{"compound": "zinc-blende Si0.5Ge0.5", "space_group": "F-43m", "system": "V_Ge defect, an ordered alloy, charge -1, spin 1/2, about Cs symmetry, nucleus: Si with 3 Ge at 2.42 to 2.46 Å, with the most spin", "method": "PBEsol on HSE06 geometries", "remark": "a lower, rearranged state exists; the state is in doubt; the ground state is unsure", "Voronoi atomic spin population ρ [electrons]": 0.204}